Simulation summary

crystal	space group	functional	result
Cs4KPu3O12	I4/m	r2SCAN+U	principal component of the electric field gradient at the cesium site 11.0 ×10²¹ V/m²; η<sub>Q</sub>(Cs) 0.20; modulus of the cesium nuclear quadrupole coupling e²Qq/h 0.915 MHz; highest pure quadrupole resonance frequency of cesium 0.195 MHz; principal component of the electric field gradient at the potassium site -0.72 ×10²¹ V/m²; η<sub>Q</sub>(K) 0.00
FeNi	C2/m	r²SCAN	principal component of the electric field gradient at the iron site 3.13 ×10²¹ V/m²; η<sub>Q</sub>(Fe) 0.01; principal component of the electric field gradient at the nickel site 1.64 ×10²¹ V/m²; η<sub>Q</sub>(Ni) 0.44; modulus of the nickel nuclear quadrupole coupling e²Qq/h 6.42 MHz; highest pure quadrupole resonance frequency of nickel 3.31 MHz
Ti3Ni3Pd	P63/m	r²SCAN	principal component of the electric field gradient at the titanium site 1.48 ×10²¹ V/m²; η<sub>Q</sub>(Ti) 0.40; modulus of the titanium nuclear quadrupole coupling e²Qq/h 8.83 MHz; highest pure quadrupole resonance frequency of titanium 1.86 MHz; principal component of the electric field gradient at the nickel site 6.00 ×10²¹ V/m²; η<sub>Q</sub>(Ni) 0.42
RbAg<sub>2</sub>FeV<sub>2</sub>O<sub>8</sub>	P-3, No. 147	r2SCAN+U	principal component of the electric field gradient at the iron site -0.41 ×10²¹ V/m²; η<sub>Q</sub>(Fe) 0.09; principal component of the electric field gradient at the vanadium site -1.15 ×10²¹ V/m²; η<sub>Q</sub>(V) 0.01; modulus of the vanadium nuclear quadrupole coupling e²Qq/h 1.45 MHz; highest pure quadrupole resonance frequency of vanadium 0.310 MHz
Zr<sub>2</sub>Ti<sub>4</sub>In<sub>3</sub>N<sub>3</sub>	C2/c, No. 15	r²SCAN	principal component of the electric field gradient at the zirconium site 3.70 ×10²¹ V/m²; η<sub>Q</sub>(Zr) 0.27; modulus of the zirconium nuclear quadrupole coupling e²Qq/h 15.8 MHz; highest pure quadrupole resonance frequency of zirconium 4.66 MHz
Rb<sub>3</sub>ZrTe<sub>3</sub>	C2/m, No. 12	r2SCAN+rVV10	principal component of the electric field gradient at the zirconium site -10.0 ×10²¹ V/m²; η<sub>Q</sub>(Zr) 0.61; modulus of the zirconium nuclear quadrupole coupling e²Qq/h 42.6 MHz; highest pure quadrupole resonance frequency of zirconium 12.0 MHz
TlGaUCl<sub>6</sub>	P-31c, No. 163	r2SCAN+U	principal component of the electric field gradient at the chlorine site -3.89 ×10²¹ V/m²; η<sub>Q</sub>(Cl) 0.75; modulus of the chlorine nuclear quadrupole coupling e²Qq/h 7.69 MHz; highest pure quadrupole resonance frequency of chlorine 4.19 MHz
BaMn<sub>3</sub>(CO<sub>3</sub>)<sub>4</sub>	R32, No. 155	r2SCAN+U	principal component of the electric field gradient at the barium site -10.1 ×10²¹ V/m²; η<sub>Q</sub>(Ba) 0.00; modulus of the barium nuclear quadrupole coupling e²Qq/h 57.5 MHz; highest pure quadrupole resonance frequency of barium 28.8 MHz; principal component of the electric field gradient at the manganese site 1.22 ×10²¹ V/m²; η<sub>Q</sub>(Mn) 0.16